Calculated properties

PtAu (P-6m2), (11-20) surface, 9.7 Å film
functional: EAM (force field)
surface energy: 0.80 J m⁻²

ordered Hf0.25Zr0.75O2 (Amm2, No. 38), neutral oxygen vacancy (site 3 of 6), 24-atom host supercell, chemical potentials taken from the elemental phases
functional: DFT-PBEsol
formation energy E_f: 6.21 eV

Ba2Te3 (I41md), (110) surface, 9.4 Å film
functional: WC
ionisation energy: 4.28 eV

Cd6Se5Te (R3), neutral Se-on-Cd antisite (site 3 of 4), 24-atom cell, from the pure elements
functional: DFT-r2SCAN
remark: doubtful: it includes the strain energy of another functional's geometry
formation energy E_f: 3.21 eV